First-principles data

| Compound | Symmetry | System | Functional | EA [eV] |
|---|---|---|---|---|
| trigonal S$_2$SeZn$_3$ (10$\bar{1}$0) | P31m | 11.5 Å thick | r²SCAN | 3.41 |
| Sc2Se3 | Fddd | (001) surface, 17.1 Å film | N12 | 4.15 |